Formula; Space group; Case; Theory; Remark; Result
monoclinic ZrO2; P21/c; Mn on Zr's site, charge -2, spin 5/2, about C1 symmetry, nucleus: O with 3 Zr at 2.11 to 2.20 Å and 1 Mn at 2.23 Å, 2.23 Å from the atom with the most spin, mean of 2 alike; DFT-HSE06; -; "¹⁷O hyperfine coupling (A_xx + A_yy + A_zz)/3 -5.93 MHz; ¹⁷O anisotropic HFCC A_aniso (A∥ = A_iso + 2A_aniso) -0.92 MHz; ¹⁷O quadrupole coupling constant -0.66 MHz; nuclear quadrupole coupling asymmetry η 0.48; integrated spin magnetization in the atom's Voronoi volume 0.035 electrons; PAW-sphere s spin population of the atom 0.003 electrons"
wet-chemical oxidation of the Si-Si bond in the native-oxide-on-silicon model cluster SiH(OSiH3)(SiH3)-SiH3 by aqueous H2O2 containing HF; -; +3 explicit H2O, [preassociated etchant] = 1 M, stepwise oxidation; r2SCAN-D4/SMD//B3LYP-D4; "this method missed its lab check; the change with temperature is unreliable"; log10 of the Eyring rate constant per bond (s⁻¹) at 80 °C and 1 M preassociated etchant 1.3
F-43m ZnSe host with chlorine incorporated at 3.12% of the selenium lattice positions (6.9×10²⁰ cm⁻³); -; non-SOC calculation, ordered array of neutral impurities, host at its undoped r2SCAN lattice constants; HSE06 on r2SCAN geometries; not checked against measurements; electron–dopant coupling strength (RMS matrix element × cell volume, Δk = 0.55 Å⁻¹, 1.38 eV from the CB edge) 31 eV Å³
amorphous In-Ga mixed oxide with a molar In-to-Ga ratio of 1:2; -; "O atom (neighbours Ga at 1.87 Å (which has 4 O), Ga at 2.02 Å (3 O), In at 2.10 Å (5 O), In at 2.34 Å (6 O); 2.65 Å from the defect) at an O vacancy holding two H (charge 0; as two H on metals; the missing O was bonded to 2 Ga; nearest metals Ga at 1.7 Å, Ga at 1.9 Å, Ga at 2.6 Å, In at 3.4 Å and In at 3.5 Å)"; LAK ΔSCF on r2SCAN geometries; "not checked against measurements; a learned potential made the glass; includes a lasting rearrangement of the glass"; ΔBE(O 1s) relative to the O mean in the defect-free film 0.58 eV
amorphous multicomponent oxide with In, Ga and Zn cations in a mole ratio of 1:4:1; -; "In atom (bonded to 6 O; 3.24 Å from the defect) at interstitial H (charge -1; as H on metal; nearest metals Ga at 1.5 Å, Ga at 2.6 Å, Ga at 2.6 Å, In at 2.9 Å and Zn at 3.2 Å)"; LAK on r2SCAN geometries; "such values missed their lab check, which had only other elements; a learned potential made the glass; usually not the lowest form at this charge; includes a lasting rearrangement of the glass"; ¹¹⁵In quadrupolar coupling constant C_Q 177 MHz
WOCl3_ad on the Si termination of tetragonal WSi2(112) already bearing O adatoms at an areal density of 12.1 nm⁻²; -; surface cell area 1.24 nm²; rev-vdW-DF2; "the surface itself rearranges; the layer rearranges into a higher form than its reference, and a lower one may exist; an adsorbed state may be short-lived; may include a further rebuilding of the surface"; tungsten–oxygen bond length in the adsorbate 2.04 angstrom
Al1 Lu1 Si1; Cmcm, orthorhombic; -; DFT-HSE06; not checked against measurements; "Fermi surface area (both spin channels included) 16.4 Å⁻²; average carrier speed at the Fermi level 8.73 ×10⁵ m/s; N(E_F) 0.230 states/(eV atom)"
Co(CH2CHCH2)(CO)3* → Co(CH2CHCH)(CO)3* + H* on Co-precovered Co/Si-terminated CoSi(100) (20.5 Co/nm²); -; surface cell area 1.56 nm²; rev-vdW-DF2; "this method missed its lab check on clean surfaces' barriers; DFT didn't follow the whole path"; energy of the activated complex relative to the reactant in the gas phase -3.21 eV
short-circuited RhAl(001)/Ga0.67Sc0.33N(0001)/RhAl(001) capacitor with a wurtzite film and Al-terminated electrodes; -; 8 cation layers, cation-ordered alloy with the minority species in zigzag chains, CsCl-structured RhAl strained into lattice match with the film, sharp-interface monodomain model; HSE06 band edges on the r2SCAN+rVV10 line-up; this method missed its lab check; "electron Schottky barrier height with polarization pointing away from the interface 0.97 eV; E_C − E_F at the interface that the polarisation points towards 2.24 eV; Schottky barrier for holes Φ_Bp (P away from the contact) 3.35 eV; Φ_p (P pointing toward the interface) 2.09 eV"
NH2/NH-terminated β-Si3N4(0001) (6.0 NH2/nm², 6.0 NH/nm²); -; "etch step (*N)2(*NH)TiF + HF(g) → (*N)2TiF2···*NH2 (HF adding across the Ti-N back bond (to *NH); Ti in place of the reacting Si atom), 1.50 nm² surface cell"; transition-state theory on RPBE//r2SCAN+rVV10; r2SCAN+rVV10 missed its lab check on barriers; "common logarithm of the rate in s⁻¹ per empty site for crossing the barrier from the gas at 1 Torr and 250 °C -1.6; common logarithm of the rate in s⁻¹ per empty site for crossing the barrier from the gas at 1 Torr and 600 °C 0.2; log10(k/s⁻¹) for barrier crossing from the adsorbed state at 25 °C -1.4; log10(k/s⁻¹) for barrier crossing from the adsorbed state at 250 °C 4.6; log10(k/s⁻¹) for barrier crossing from the adsorbed state at 600 °C 7.9"
single interstitial Sn atom in a-SiBCN:H with 8% H; -; charge +4, Fermi level at the gap centre, ⟨lowest-energy site⟩ averaged over the simulation cells; PBEsol on r2SCAN geometries; "not checked against measurements; the glass is a bond-switching model; the guest binds to a flaw of the glass in some cells; the glass settled further in some cells"; "E_sol (ref. bulk Sn) 4.36 eV; solution energy relative to a free Sn atom 0.79 eV"
the reaction 3/2 ScCp2Cl(g) + SiH4(g) → ScSi(s) + 1/2 ScCl3(g) + 3 CpH(g) + 1/2 H2(g); -; -; CCSD(T) with measured sublimation enthalpies and rev-vdW-DF2's formation energy of the solid; -; reaction enthalpy at 298 K 2.82 eV
amorphous In-Ga mixed oxide with a molar In-to-Ga ratio of 1:5; -; "Ga atom (with a share of the trapped electrons; neighbours O at 1.87, 1.88 and 1.92 Å; nearest metal Ga at 2.41 Å; 2.88 Å from the defect) at interstitial H (charge -1; as a hydroxyl; nearest metals Ga at 2.6 Å, Ga at 2.7 Å, Ga at 2.8 Å, Ga at 2.9 Å and Ga at 3.0 Å)"; HSE06 on r2SCAN geometries; "such values missed their lab check; a learned potential made the glass; metals trap two of the electrons, and in HSE06 such forms are almost never as stable as charge +1; includes a lasting rearrangement of the glass"; "nuclear quadrupole coupling constant C_Q of ⁷¹Ga -22.7 MHz; asymmetry parameter of the nuclear quadrupole interaction 0.56"
mono-F-terminated Si(100)-(2×1) (one F bonded to each dimer atom); -; "etch step (*Si)SiF3 + Cl(g) → *Si• + SiClF3(g) (Cl• breaking the last Si-Si back bond; once the site has reacted with 2 F2), 1.18 nm² surface cell"; transition-state theory on HSE06-D3(BJ)//r2SCAN+rVV10; "this method missed its lab check on barriers; a barrierless path may exist; its electronic state is in doubt; semilocal DFT tends to lower or remove radicals' barriers"; log10(k/s⁻¹) from the adsorbed state at 25 °C 5.7
amorphous In-Ga oxide (In:Ga = 3:1); -; "In atom (bonded to 5 O and 1 H; to 6 O without the defect; 2.01 Å from the defect) at interstitial H (charge -1; as H on metal; nearest metals Ga at 1.7 Å, In at 2.0 Å, Ga at 2.6 Å, In at 3.6 Å and Ga at 3.7 Å)"; DFT-r2SCAN; "not checked against measurements; a learned potential made the glass; usually not the lowest form at this charge; without the cell's charged background, about 0.2 eV higher per unit of positive charge; with the core hole its sign may differ"; "ΔE_B(In 1s, initial state) with respect to the pristine-film In average 0.18 eV; In 1s BE shift (initial state only, same atom, defective minus pristine) 0.20 eV"
the reaction Mo(N(CH3)2)4* → Mo(CH3NCH2)(N(CH3)2)3* + H* on Mo(110) precovered with 5.7 CH3 per nm²; -; 1.75 nm² cell; harmonic transition-state theory on optB88-vdW//rev-vdW-DF2; "the same calculation in rev-vdW-DF2 missed its lab check on clean surfaces' barriers; may be too fast, as any rise to the separated fragments isn't counted"; "base-10 logarithm of the forward reaction rate constant in s⁻¹ at 200 °C 9.5; base-10 logarithm of the forward reaction rate constant in s⁻¹ at 300 °C 10.0; base-10 logarithm of the forward reaction rate constant in s⁻¹ at 400 °C 10.4"
(Ga, P) co-doped rutile TiO2 with 1 Ga and 1 P on Ti sites in 16 formula units; -; stress-free P1 structure, lowest-energy arrangement identified; r2SCAN+rVV10; "not checked against measurements; the rutile cell can't hold a distortion that may lower it"; "average Ti bond length 1.940 angstrom; shortest nearest-neighbour bond length at Ti sites 1.733 angstrom; effective coordination number (ECoN) of Ti 5.6; Δr_max(Ti) from the ideal site 0.24 angstrom; average P bond length 1.557 angstrom; shortest nearest-neighbour bond length at P sites 1.552 angstrom"
vacuum-separated HfO2 (001) slab containing 6 cation layers and constructed from the monoclinic structure (space group P21/c); -; 2 × 1 lateral supercell, no passivation, Al_Hf ×1 and F_O ×1 per 53 Å² cell, dopants in the outermost cation plane; one-shot HSE06 on r2SCAN+rVV10 orbitals and geometries; "the same calculation in r2SCAN+rVV10 missed its lab check; includes a lasting rearrangement of the host"; dopant site energy relative to the mid-film position (negative = more stable) -2.008 eV per Al
rock salt MgO; -; substitutional Ti on the Mg site adjacent to substitutional B on the Mg site (Ti_{Mg}–B_{Mg}), charge +2, spin 1/2, about C1 symmetry, nucleus: B with 3 O at 1.40 Å and 3 Mg at 2.43 Å, part of the defect, 3.67 Å from the atom with the most spin; r2SCAN on HSE06 geometries; -; "¹¹B quadrupolar coupling constant C_Q 3.48 MHz; integrated spin magnetization in the atom's Voronoi volume 0.000 electrons"
single Sn atom adsorbed on W(110) precovered with a (2×1) half monolayer of O in threefold hollows; -; no reaction with the surface; DFT-PBEsol; "the same calculation in r2SCAN+rVV10 missed its lab check; the program warned about an electronic state"; E_bind vs. free atom (> 0 if bound) 3.72 eV
gaseous CrO2(OH)(OiPr); -; name: hydroxo(isopropoxo)dioxochromium; binary-encounter-Bethe (BEB) theory on G0W0 levels//ωB97X-D3(BJ); not checked against measurements; "total electron-impact ionization cross section Q_ion(100 eV) 18.2 Å²; total electron-impact ionization cross section Q_ion(200 eV) 15.4 Å²; total electron-impact ionization cross section Q_ion(500 eV) 9.57 Å²; total electron-impact ionization cross section Q_ion(1000 eV) 5.94 Å²"
Si2 Ta1; P6222, hexagonal; free-standing wire, 0.47 nm across and running along [0001],, 8 atoms/cell, cell formula Ta3Si5; PBEsol + non-self-consistent spin-orbit coupling on rescaled r2SCAN geometries; -; N(E_F) 0.858 states/(eV atom)
hafnon (HfSiO4); -; substitutional Ti on the Hf site adjacent to substitutional Al on the Si site (Ti_{Hf}–Al_{Si}), lowest-energy configuration for each charge state; DFT-HSE06; "the supercell may bias an open shell's anisotropy; not checked against measurements"; "ΔE^f (q = 0, hydrostatic, ΔV/V_0 = -1.5%) -38 meV; ΔE^f (q = 0, hydrostatic, ΔV/V_0 = +1.5%) 30 meV; strain-induced shift in formation energy under -2% in-plane biaxial strain on (001), charge state q = 0 -246 meV; strain-induced shift in formation energy under +2% in-plane biaxial strain on (001), charge state q = 0 177 meV; change in defect formation energy at -1% strain under uniaxial stress along [100] for charge state 0, most favorable orientation -88 meV; change in defect formation energy at +1% strain under uniaxial stress along [100] for charge state 0, most favorable orientation 13 meV"
θ-Al2O3; C2/m, monoclinic; substitutional Si on the Al site adjacent to substitutional Ga on the Al site (Si_{Al}–Ga_{Al}), charge -1, C1 symmetry, atom: the defect's Si, with 4 O and 1 Ga as neighbours; DFT-r2SCAN; -; "highest local vibrational mode (LVM) frequency with only this atom allowed to move 612 cm-1; second-highest vibrational wavenumber from the single-atom partial Hessian (all other atoms frozen) 494 cm-1; lowest principal Einstein frequency of the atom with the rest of the lattice held fixed 467 cm-1"
the aqueous cleavage of the Ga-As bond of Ga(OH)2(H2O)-AsH2 (a cluster model of GaAs) by HCl; -; 3 further explicit waters, etchant at 1 mol/L, its parts already together, a path on which the metal first binds the new group; DLPNO-CCSD(T)/CBS//B3LYP-D4 plus ωB97M-V/SMD solvation; "this method missed its lab check; the change with temperature is unreliable; the metal has fewer neighbors than in many solids, so may react far more easily than its film; the metal may hold too few waters; ωB97M-V's barriers on metals are below measured ones"; log10 of the Eyring rate constant per bond (s⁻¹) at 80 °C and 1 M preassociated etchant -0.3
ZB InP; -; missing In atom adjacent to substitutional N on the P site (V_{In}–N_{P}), charge -2, spin 1/2, about Cs symmetry, nucleus: P with 4 In at 2.56 to 2.58 Å, 4.04 Å from the atom with the most spin; DFT-HSE06; the isotropic part lacks core polarization; "³¹P principal hyperfine coupling constant (smallest in magnitude) 18.2 MHz; ³¹P A-tensor principal component of second-largest magnitude 18.9 MHz; largest-magnitude principal value of the ³¹P hyperfine tensor 62.1 MHz"
N_3≡Zn configuration, Zn substituting for the dangling-bond Ga, near the interface of SiO2 on the polar GaN faces; -; 0.6 Å into the GaN from its (0001) gallium-face interface with SiO2 (interface 1); DFT-r2SCAN; "one site in one model; shallow levels aren't counted"; stable charge state across the GaN band gap 0.00 e
tetragonal SrTiO3; -; substitutional Tc on the Ti site (Tc_{Ti}), total spin moment of 1 μB in the +2 charge state and 2 μB in the +1 charge state; DFT-r2SCAN; "depends on the cell's size; may include a distortion of the host itself; this method missed its lab check"; "E(+2/+1) - E_VBM 1.03 eV; E_CBM - E(+2/+1) 1.27 eV"
Ca-doped tetragonal (P42/nmc) ZrO2 with Ca on 6.25% of cation sites and compensating vacancies on 3.12% of O sites; -; Zr30Ca2O62 SQS supercell, one configuration, matched to the polar phase's (001) plane at +2% biaxial strain, own lowest-energy orientation; DFT-PBEsol; "the same calculation in r2SCAN+rVV10 missed its lab check; the tetragonal cell is distorted, and is tetragonal only on average"; "average low-frequency dielectric constant at constant strain 34.3; static permittivity normal to the film at fixed strain, with its fourfold axis in the film's plane 34.8; lowest principal static dielectric constant at constant strain 30.7; intermediate principal clamped static permittivity ε^S 32.4; largest eigenvalue of the static dielectric tensor at fixed strain 39.7"
amorphous Ga-Zn mixed oxide with a molar Ga-to-Zn ratio of 5:1; -; "Ga atom (bonded to 4 O; 3.69 Å from the defect) at an O vacancy (charge 0; the missing O was bonded to 3 Ga; nearest metals Ga at 1.4 Å, Ga at 1.6 Å, Ga at 2.6 Å, Ga at 3.3 Å and Ga at 3.3 Å)"; LAK on r2SCAN geometries; "such values missed their lab check; a learned potential made the glass; includes a lasting rearrangement of the glass"; nuclear quadrupole coupling constant C_Q of ⁷¹Ga -17.4 MHz
aqueous conversion of [Sn(HPO4)(OH)(H2O)]⁻ (trigonal pyramidal, singlet, ligand bound by 1 phosphoryl O, protonated at phosphoryl O) to [Sn(H2PO4)(OH)2]⁻ (trigonal pyramidal, singlet, ligand bound by 1 phosphoryl O, protonated at phosphoryl O ×2); -; "balanced by liquid water; ligand, in any protonation state: phosphate"; ωB97M-V/SMD//B3LYP-D4 with 12 explicit outer waters and a learned potential's vibrations; "not checked against measurements; unsure by about 10 kJ/mol"; standard Gibbs energy difference (products − reactants) at 25 °C 7.0 kJ/mol
m-HfO2; -; interstitial H atom adjacent to substitutional Nb on the Hf site (H_{i}–Nb_{Hf}), N↑ − N↓ equivalent to 1 μB at q = +1 and 0 μB at q = 0, higher-lying local minimum at q = +1; HISS; "a lower electronic state was found; one vibration describes it poorly; the host also self-traps holes; such barriers missed their lab check, and real ones can be far lower"; "ΔE_b for hole capture, q = 0 (classical, from potential energy curves along the configuration coordinate) 0.41 eV; activation barrier for capture of a hole at charge 0, Marcus model 0.21 eV"